r2SCAN predicts that orthorhombic Y2CuGe (Amm2, #38) has a second-order elastic constant C11 of 139 GPa, a second-order elastic constant C12 of 55.0 GPa, a second-order elastic constant C13 of 50.9 GPa, a second-order elastic constant C22 of 133 GPa, a second-order elastic constant C23 of 43.1 GPa and a second-order elastic constant C33 of 132 GPa. r2SCAN gives monoclinic AgNb(PO4)2 (C2/m, #12) (remark: elastically unstable) a second-order elastic constant C11 of 101 GPa, a second-order elastic constant C12 of 52.9 GPa, a second-order elastic constant C13 of 25.5 GPa, a second-order elastic constant C22 of 166 GPa, a second-order elastic constant C23 of 26.0 GPa and a second-order elastic constant C33 of 40.0 GPa. r2SCAN gives rock-salt ScP (Fm-3m) a second-order elastic constant C11 of 228 GPa, a second-order elastic constant C12 of 40.0 GPa and a second-order elastic constant C44 of 57.3 GPa. r2SCAN+rVV10 gives KSbSe2 (P-1) a second-order elastic constant C44 of 8.8 GPa, a second-order elastic constant C55 of 7.7 GPa, a second-order elastic constant C66 of 8.3 GPa, a second-order elastic constant C14 of -0.4 GPa, a second-order elastic constant C15 of 0.4 GPa and a second-order elastic constant C16 of -0.2 GPa. r2SCAN predicts that orthorhombic BiRhO3 (Cmcm, #63) has a second-order elastic constant C44 of 84.8 GPa, a second-order elastic constant C55 of 68.0 GPa and a second-order elastic constant C66 of 30.1 GPa. r2SCAN predicts that tetragonal La2MgRh4Sb3 (P-4m2, #115) has a second-order elastic constant C11 of 171 GPa, a second-order elastic constant C12 of 67.8 GPa, a second-order elastic constant C13 of 111 GPa, a second-order elastic constant C33 of 154 GPa, a second-order elastic constant C44 of 40.8 GPa and a second-order elastic constant C66 of 25.4 GPa. r2SCAN predicts that orthorhombic Zr3NbRu4 (Pmmm, #47) has a second-order elastic constant C44 of 103 GPa, a second-order elastic constant C55 of 70.0 GPa and a second-order elastic constant C66 of 68.3 GPa. r2SCAN+rVV10 gives triclinic C11H11CdN3O8 (P-1, #2) a second-order elastic constant C45 of -7.8 GPa, a second-order elastic constant C46 of -1.3 GPa and a second-order elastic constant C56 of 2.1 GPa. r2SCAN+rVV10 predicts that orthorhombic MgCl2·H2O (Pnma, #62) has a second-order elastic constant C11 of 61.1 GPa, a second-order elastic constant C12 of 15.4 GPa, a second-order elastic constant C13 of 14.2 GPa, a second-order elastic constant C22 of 61.3 GPa, a second-order elastic constant C23 of 11.3 GPa and a second-order elastic constant C33 of 46.9 GPa. r2SCAN gives orthorhombic YbNiAl2 (Cmcm, #63) a second-order elastic constant C44 of 50.4 GPa, a second-order elastic constant C55 of 93.3 GPa and a second-order elastic constant C66 of 48.5 GPa. r2SCAN+rVV10 gives triclinic C8H10FeO4 (P-1, #2) a second-order elastic constant C44 of 12.9 GPa, a second-order elastic constant C55 of 8.1 GPa, a second-order elastic constant C66 of 9.5 GPa, a second-order elastic constant C14 of -0.7 GPa, a second-order elastic constant C15 of -2.6 GPa and a second-order elastic constant C16 of -0.1 GPa. r2SCAN predicts that tetragonal BaMg2In2 (P4/nmm, #129) has a second-order elastic constant C11 of 59.8 GPa, a second-order elastic constant C12 of 14.8 GPa, a second-order elastic constant C13 of 27.7 GPa, a second-order elastic constant C33 of 54.6 GPa, a second-order elastic constant C44 of 21.1 GPa and a second-order elastic constant C66 of 19.2 GPa.